First-principles data

compound	symmetry	theory	remark	enthalpy of formation [eV per atom]	lab value
Ge6 S3 Se2 Te1	#12	DFT (LDA)	doubtful: it includes the strain energy of another functional's geometry	-0.21	-
Na2 S3 Si1	#36	MACE-MPA-0 (machine-learned potential)	-	-1.01	-
Ag4 Nb1 Pt1	#216	DFT-HSE06	-	0.39	-
Li1 Rh2 Zr1	#123	vdW-DF-cx	-	-0.55	-
Pb4 S1 Se1 Te2	#25	DFT-HSE06	-	-0.50	-
Hg2 Pb4 S3 Se2 Te1	#5	DFT-r2SCAN	-	-0.38	-
TlGaPAs	R3m	DFT-HSE06	-	-0.13	-
Ca2 Cu1 La1	#99	DFT-r2SCAN	-	-0.02	-
La1 Mg1 Sn2	#123	rev-vdW-DF2	-	-0.59	-
Ag1 Zn1	#164	RPA@r2SCAN	-	-0.03	Ag1 Zn1 (phase not stated): formation enthalpy = -14.2 kJ/mol (298 K)
B2 Hf1 Ni2	#139	DFT-HSE06	doubtful: it includes the strain energy of another functional's geometry	-0.62	-
Pb2 S1 Se1	#12	DFT-PBEsol	-	-0.55	-